DFT results

Within r2SCAN with HSE06 band edges, O vacancy in CaGe(BO3)2 (space group R-3) (in the growth that favours it most) is found to have a defect formation energy of the +2 charge state for E<sub>F</sub> at the valence band edge of -4.24 eV, a defect formation energy of the +1 charge state for E<sub>F</sub> at the valence band edge of -0.36 eV, a defect formation energy of the 0 charge state for E<sub>F</sub> at the valence band edge of 3.08 eV, a defect formation energy of the -1 charge state for E<sub>F</sub> at the valence band edge of 8.91 eV and a defect formation energy of the -2 charge state for E<sub>F</sub> at the valence band edge of 14.86 eV. Within r2SCAN+rVV10 with HSE06 band edges, a substitutional F impurity at the S site (F<sub>S</sub>) in W<sub>3</sub>Se<sub>4</sub>S<sub>2</sub> (space group P-6m2) (under the most favorable growth conditions for the defect) (remark: The perfect crystal gains by a distortion that a defect or a carrier set off in another calculation, so it is probably unstable at 0 K, and these numbers are for the undistorted form) is found to have a defect formation energy of the +1 charge state for E<sub>F</sub> at the valence band edge of 1.51 eV, a defect formation energy of the 0 charge state for E<sub>F</sub> at the valence band edge of 1.87 eV and a defect formation energy of the -1 charge state for E<sub>F</sub> at the valence band edge of 3.06 eV. Interstitial Hf (Hf<sub>i</sub>) in hafnium disulphide (space group R-3m) (under the most favorable growth conditions for the defect) was studied in r2SCAN+rVV10 with HSE06 band edges, where its defect formation energy of the +4 charge state for E<sub>F</sub> at the valence band edge equals -4.80 eV and its defect formation energy of the +3 charge state for E<sub>F</sub> at the valence band edge equals -3.74 eV. Within r2SCAN with HSE06 band edges, a substitutional Si impurity at the P site (Si<sub>P</sub>) in marcasite-type ruthenium diphosphide (under the most favorable growth conditions for the defect) (remark: further charges may be stable) is found to have a defect formation energy of the -1 charge state for E<sub>F</sub> at the valence band edge of 1.52 eV.